Simulation summary

1. Zn6S2Se3Te in Pm, P substituting for Se (site 3 of 3), 1 in 6: MACE-MPA-0+D3(BJ) (machine-learned potential) substitution energy 1.2 eV
2. HfTiCSi in Pmc21, #26, S_C, 1 in 8: DFT (PBE) substitution energy -0.3 eV